Simulation summary

1. CaEuAuAs (F-43m): r²SCAN absolute value of the spin moment μ<sub>S</sub> at the Eu site (SOC included) 6.79 μ_B, net spin moment with SOC 6.97 μB per formula unit
2. La2MnPd9 (P4/mmm): r²SCAN Pd 4d orbital occupancy per atom 9.3, Pd 4d-band center vs. E<sub>F</sub> (occupied states) -2.54 eV
3. CaLaGa (Cmcm): r²SCAN reflectance trough wavelength 550 nm, dip reflectance 50 %
4. Li<sub>2</sub>Ni<sub>3</sub>TeO<sub>8</sub> (C2/m): r2SCAN+U E above hull 2 meV atom⁻¹, crystallographic density D<sub>x</sub> 5.12 g cm⁻³, formation energy per atom including spin-orbit coupling -1.432 eV per atom
5. Mo<sub>3</sub>CrB<sub>4</sub> (Imm2): r2SCAN + SOC MAE density 0.063 MJ/m³, magnetic anisotropy energy (MAE) 0.031 meV per magnetic atom
6. Nb2Ni3Ru3 (Pmmm): r²SCAN (remark: metallic, and in good metals electrons carry most of the heat) K/G 2.08, compressional wave velocity 6.34 km/s, speed of sound (transverse waves) 3.43 km/s, mean sound speed 3.83 km/s, Θ<sub>D</sub> 481 K, amorphous limit of the lattice thermal conductivity 1.3 W m-1 K-1
7. K<sub>3</sub>Ag<sub>2</sub>NiBr<sub>9</sub> (P2<sub>1</sub>/m): HSE magnitude of the largest Ni magnetic moment within atomic spheres 1.54 μ_B, magnitude of the largest Ag magnetic moment within atomic spheres 0.20 μ_B, magnitude of the largest Br magnetic moment within atomic spheres 0.17 μ_B
8. Hf<sub>3</sub>Co<sub>4</sub>Zn (R-3m): r²SCAN mean Hf Bader volume 13.3 Å3, mean Co Bader volume 15.9 Å3, mean Zn Bader volume 13.4 Å3
9. SrNiPdBi<sub>2</sub> (P2<sub>1</sub>/m): r²SCAN plasma frequency ω<sub>p</sub> 3.79 eV, √⟨v_F²⟩ 5.22 ×10⁵ m/s, bulk resistivity × electron mean free path 19.6 ×10⁻¹⁶ Ω m², minimum unscreened plasma frequency 2.66 eV, largest principal value of ω<sub>p</sub> 4.27 eV, ρλ product along the best axis 15.5 ×10⁻¹⁶ Ω m²
10. K(H<sub>3</sub>PO<sub>4</sub>)(H<sub>2</sub>PO<sub>4</sub>) (P2<sub>1</sub>/c): r²SCAN Bader partial charge averaged over K sites 0.91 e, Bader partial charge averaged over H sites 0.67 e, Bader partial charge averaged over P sites 3.88 e, Bader partial charge averaged over O sites -1.50 e
11. Fe8Zn (I4/mmm): r²SCAN formation energy per atom 0.01 eV per atom
12. PdPt<sub>8</sub>B<sub>5</sub> (C2/m): r²SCAN intensity reflection coefficient at 450 nm 46 %, intensity reflection coefficient at 550 nm 47 %, intensity reflection coefficient at 633 nm 49 %, intensity reflection coefficient at 650 nm 50 %
13. zinc selenite (C2/m): r2SCAN+rVV10 Bader partial charge averaged over Zn sites 1.43 e, Bader partial charge averaged over Se sites 2.06 e, Bader partial charge averaged over O sites -1.16 e
14. zirconium diphosphide (I4/mcm): r²SCAN volume-normalized absorption cross section of a small nanosphere in water (400–700 nm) 7.3 μm²/μm³, volume-normalized absorption cross section of a small nanosphere in water (700–1350 nm) 3.4 μm²/μm³
15. SrYS<sub>2</sub> (R-3m): r²SCAN shear modulus of elasticity 48.1 GPa, Young's modulus E 119 GPa, Poisson's ratio (μ) 0.23, crystallographic density D<sub>x</sub> 4.20 g cm⁻³, incompressibility K 73.9 GPa, universal anisotropy 0.95
16. RbCaCuH<sub>4</sub> (P2<sub>1</sub>/m): r²SCAN calculated bandgap energy 2.87 eV